Calculated properties

At the PBEsol ΔSCF level, CaP2SO9 (P21) shows a Stokes shift of the Ce³⁺ emission of 0.13 eV.
According to PBEsol ΔSCF, YF3 (P63/m) has a Stokes shift of the Ce³⁺ emission of 0.74 eV and an energy gap from the Ce³⁺ 5d level up to the bottom of the conduction band of 1.36 eV.
According to PBEsol ΔSCF, matlockite-type CaBrF has a Stokes shift of the Ce³⁺ emission of 0.31 eV and an energy gap from the Ce³⁺ 5d level up to the bottom of the conduction band of 1.55 eV.